Computed values

crystal; system; theory; remark; C_Q(⁷¹Ga) [MHz]
amorphous gallium zinc oxide with an atomic Ga:Zn ratio of 5:1; "Ga atom (bonded to 4 O; 2.14 Å from the defect) at an O vacancy with one H 2.1 Å away (charge -1; as H on metal; the missing O was bonded to 3 Ga; the metals nearest to the vacant site are Ga at 1.5 Å, Ga at 1.6 Å, Ga at 2.1 Å, Ga at 3.2 Å and Zn at 3.3 Å)"; LAK on r2SCAN geometries; "such values missed their lab check; a learned potential made the glass; metals trap two of the electrons"; 27.8